Simulation summary

BLYP run on ZnGeN2 in R3m, (11-20) surface, 4.8 Å film (remark: doubtful: it includes the strain energy of another functional's geometry) finished: surface formation energy = 1.1 J/m^2
HSE06@PBE run on CsAsF6 (11-20) surface in R-3, 11.1-Å-thick slab finished: theoretical minimum direct band gap = 8.193 eV
RPBE run on HfTiSi2 (010) surface in Pmc21, 15.3-Å-thick slab (remark: doubtful: it includes the strain energy of another functional's geometry) finished: surface formation energy = 2.2 J/m^2
DFT (r2SCAN) run on MgZnSiO4 in Imma, neutral Si-on-Mg antisite (SiMg), 28-atom cell, μ_i = μ_i(pure element) finished: energy of formation = 5.3 eV
PBE+D3 run on B4NP3 in Pmm2, neutral vacant P site (VP) (site 2 of 2), 32-atom cell, μ_i = μ_i(pure element) (remark: doubtful: it includes the strain energy of another functional's geometry) finished: energy of formation = 5.2 eV
DFT-PBEsol run on SnGeTe2 (11-20) surface in C2/m, 8.6-Å-thick slab finished: EA = 4.1 eV
DFT-PBE run on Sn2GeSi5 in Pm, Al substituting for Ge, 1 in 4 finished: lattice parameter along the a axis = 5.822 Å, unit-cell parameter b = 4.090 Å, c-axis lattice parameter = 8.198 Å, doped-site bond distance d_avg, averaged over the 4 nearest neighbours = 2.515 Å, volume change per atom = 0.293 %
DFT-PBEsol run on In4GaP3Sb2 (11-20) surface in R3m, 8.5-Å-thick slab finished: EA = 4.0 eV
hybrid DFT (HSE06) run on AgGaS2, (110) film, film thickness ~8 Å, plane indexed on the ordered lattice finished: theoretical minimum direct band gap = 2.819 eV
PBE+D3(BJ) run on GaAl2As3 (100) surface in Imm2, 10.2-Å-thick slab finished: E_vac − E_VBM = 5.2 eV
Stillinger-Weber (force field) run on Cd4TeS3 in P-43m finished: Debye characteristic temperature from elastic data = 280.8 K
DFT (r2SCAN) run on GeSb2Te4 in R3m, S substituting for Te (next to 3 Sb), 1 in 16 finished: theoretical largest spacing between adjacent energy levels near the Fermi level = 0.282 eV, theoretical energy of the lowest unoccupied state relative to the highest occupied state = 0.282 eV
DFT-PBE run on CaPbTi2O5S in Amm2 finished: density = 4.989 g/cm³, ⟨d_NN⟩ = 2.030 Å, lattice parameter along the a axis = 3.634 Å, unit-cell parameter b = 8.673 Å, c-axis lattice parameter = 9.611 Å, average distance from Pb to its 4 nearest neighbors = 2.516 Å
PET-MAD-S 1.6 (machine-learned potential) run on Mg4SeSTe2 in Pm finished: polycrystalline transverse sound velocity = 2.101 km s⁻¹, Debye characteristic temperature from elastic data = 229.5 K
DFT (r2SCAN) run on ThOS in P4/nmm finished: lattice parameter along the a axis = 3.977 Å, c-axis lattice parameter = 6.773 Å, density = 8.684 g/cm³, ⟨d_NN⟩ = 2.596 Å, average distance from S to its 13 nearest neighbors = 3.169 Å; vs experimental value: a = 3.96, c = 6.73 Å (PbFCl type), density = 8.78 g/cm³ (PbFCl type, X-ray density)
DFT (LDA) run on Hf2N2O in C2/c, (001) surface, 4.8 Å film (remark: doubtful: it includes the strain energy of another functional's geometry) finished: surface formation energy = 2.4 J/m^2
SevenNet-l3i5 (machine-learned potential) run on ZrTiN2 (010) surface in C2/m, 9.3-Å-thick slab finished: surface formation energy = 2.1 J/m^2
vdW-DF-C09 run on L10-ordered MnGa, neutral vacant Mn site (VMn), supercell of 32 atoms finished: D(E) averaged from about 0.4 eV below to about 0.4 eV above E_F = 0.557 states/eV per atom, near-E_F spin polarization = -25.64 %, net μ_spin per cell = 35.76 μ_B, largest single-site spin moment (m_max) = 2.579 μ_B
B3LYP run on In2GaP3 in P3m1 finished: theoretical largest spacing between adjacent energy levels near the Fermi level = 1.696 eV, theoretical energy of the lowest unoccupied state relative to the highest occupied state = 1.696 eV
PBE+D3(BJ) run on CrMoO6 in Pm finished: atomic volume = 15 A^3/atom
DFT-PBEsol run on HfMo2Si6 (001) surface in C222, 6.5-Å-thick slab finished: surface formation energy = 2.3 J/m^2
vdW-DF2 run on TiWSi4 in F222, (110) surface, 4.0 Å film finished: work function Φ = 4.2 eV
DFT-PBEsol run on K (001) surface in Im-3m, 13.0-Å-thick slab finished: work function Φ = 2.2 eV; vs experimental value: K (Im-3m): work function = 2.2 eV (value at 0 K)
DFT-PBE run on ZnHfSb2 (11-20) surface in R3m, 6.8-Å-thick slab finished: surface formation energy = 0.4 J/m^2
hybrid DFT (HSE06) run on rocksalt LiH (110) surface, 5.6-Å-thick slab finished: EA = 0.9 eV
PBEsol+D3(BJ) run on AlBN2 (11-20) surface in R3m, 4.3-Å-thick slab finished: EA = 3.8 eV
DFT-PBE run on γ-LiBO2 (110) surface, 6.0-Å-thick slab finished: EA = 1.1 eV
DFT (r2SCAN) run on NbW (010) surface in Cmmm, 6.8-Å-thick slab finished: theoretical E_gap = 0.0 eV
DFT-PBEsol run on Al3GaN4 in Pm-3m, neutral O interstitial (O(i)), 32-atom cell, μ_i = μ_i(pure element) finished: energy of formation = 1.7 eV
DFT-PBE run on Ga6P5As in Pmm2, neutral vacant P site (VP) (site 1 of 3), 24-atom cell, μ_i = μ_i(pure element) finished: energy of formation = 3.1 eV
PW91 run on TaNbCN in P3m1 (remark: doubtful: it includes the strain energy of another functional's geometry) finished: mixing energy relative to TaNbN2 and TaNbC2 in the P-6m2 structure = -33.51 meV atom⁻¹
DFT-PBE run on NbGeCSi (11-20) surface in P3m1, 3.7-Å-thick slab finished: surface formation energy = 1.2 J/m^2